First-principles data

Formula, Symmetry, Functional, Result
Cd4TeSe2S, I-42m, DFT-HSE06, theoretical least direct gap 1.56 eV
ZrTiAs, "I4/mmm, tetragonal", DFT-r2SCAN, density 6.69 g/cm³; energy above competing phases -85 meV/atom; cohesive energy 5.51 eV/atom; states at Fermi level 0.46 per eV per atom
Ba2SiTe4, P21/m, r2SCAN+rVV10, mass that the first step gives off as Te 7.8 %
AcOF, "F4̄3m, cubic", "r2SCAN+rVV10, for one domain at 0 K", size of the longitudinal piezoelectric coefficient d along c 0.0 pC/N